Simulation summary

Within LDA, the (010) surface of Zr2Ti3Ge4 [P21/c] (13.8 Å film) is found to have a workfunction of 3.52 eV.
A (10-10)-oriented surface of Co3AuSn2 [P-3m1] (3.7 Å thick) was studied in HSE06, where its workfunction equals 4.38 eV.
Within HSE06, the (010) surface of Si2C [P2/m] (7.7 Å film) is found to have a workfunction of 4.55 eV.
Within AM05, a (100)-oriented surface of TaCu [P4/nmm] (11.1 Å thick) is found to have a workfunction of 3.79 eV.
Within PBEsol, a (001)-oriented surface of CrP4 [C2/c] (10.6 Å thick) is found to have a workfunction of 5.25 eV.
Within HSE06, a (110)-oriented surface of Pt4AuCu [P4/mmm] (7.8 Å thick) is found to have a workfunction of 5.53 eV.
Within r2SCAN, a (101)-oriented surface of La5Cu4Zn [P4/mmm] (7.1 Å thick) is found to have a workfunction of 3.21 eV.
Within r2SCAN, a film, in (100) orientation, of BaAu2InSn (ca. 9 Å thick) is found to have a workfunction of 3.84 eV.
Within r2SCAN, a (110)-oriented surface of IrCo4 [I4/m] (7.9 Å thick) is found to have a workfunction of 4.32 eV.
The (001) surface of SrCu2In5 [C2/m] (8.1 Å film) was studied in r2SCAN, where its workfunction equals 4.17 eV.
The (11-20) surface of CoAgAl2 [P-3m1] (8.5 Å film) was studied in HSE06, where its workfunction equals 4.29 eV.
A (110)-oriented surface of CsBiN [C2/m] (9.2 Å thick) was studied in LDA, where its workfunction equals 2.28 eV.
A (10-10)-oriented surface of YZrP2 [R-3m] (8.8 Å thick) was studied in rev-vdW-DF2, where its workfunction equals 4.07 eV.
A (100)-oriented surface of VW3N4 [Imm2] (5.7 Å thick) was studied in HSE06, where its workfunction equals 4.67 eV.
A (100)-oriented surface of Pt2GeSn [Pmmn] (6.0 Å thick) was studied in HSE06 (remark: doubtful), where its workfunction equals 4.67 eV.
A sheet of MoReS3Te [Pm] (5 layers) was studied in r²SCAN+D3(BJ) (remark: doubtful), where its workfunction equals 3.88 eV.